Compound, Space group, System, Theory, Result
Zn3Cu3P4, "P-43m, no. 215", -, PET-OMAD-S (machine-learned potential), G_VRH 30.15 GPa; Young's modulus (Voigt–Reuss–Hill average) 81.93 GPa; C11 130.7 GPa; C12 79.73 GPa; C44 33.74 GPa
W2Mo2S7Se, P3m1, -0.5% biaxial strain in the (0001) plane, GFN1-xTB (tight binding), calculated E_g 1.16 eV
Al3Ga4InSb8, "R3m, no. 160", at 2 GPa, CHGNet 0.3.0 (machine-learned potential), atomic volume 29.2 Å^3/atom
SnPtS4, Imma, +3% shear strain between [100] and [010], PBEsol, average nearest-neighbor distance ⟨d_NN⟩ 2.409 Å; minimum first-shell coordination distance d_min of Sn 2.552 Å; d_max from Sn to its first coordination shell 2.586 Å
NbTaCs2O6, "Pmm2, no. 25", -1.2% biaxial strain in the (001) plane, r2SCAN, unit-cell parameter a 3.786 Å; b lattice parameter 7.575 Å; length of lattice vector c 6.269 Å; D_calc 5.871 g/cm³; average nearest-neighbor distance ⟨d_NN⟩ 2.110 Å; minimum first-shell coordination distance d_min of Nb 1.783 Å
Zn8S5Se3, "P3m1, no. 156", -, PBE, atomic volume 21.4 Å^3/atom
GeSi3O8, "P312, no. 149", -, r2SCAN, E − E(P3 ordering) -0.696 meV/atom
NiCoHfSi2, "P4_2/mmc, no. 131", -, PBEsol, D_calc 8.933 g/cm³; average nearest-neighbor distance ⟨d_NN⟩ 2.356 Å; unit-cell parameter a 3.691 Å; length of lattice vector c 9.612 Å